Calculated properties

When Cs6K4CuAgSb4 in No. 10 is calculated with GGA-PBEsol, the mixing enthalpy with respect to R-3m Cs3K2AgSb2 and R-3m Cs3K2CuSb2 is 0.808 meV/atom.